crystal	case	theory	remark	percentage contribution of chlorine to the conduction band minimum (CBM) [%]	conduction-band-edge spin splitting ΔE<sub>c</sub> (minority − majority) [eV]
2H-MoSe<sub>2</sub>:Cl (P63/mmc, [Cl] = 3.2×10²⁰ cm⁻³, 1% of Se sites)	3D bulk layered phase, charge-neutral ordered dopants, undoped r2SCAN+rVV10 cell, 3m dopant site, no spin-orbit	r2SCAN on r2SCAN+rVV10 geometries	not checked against measurements; another form is close in energy, and other methods may prefer it	1.5	0.021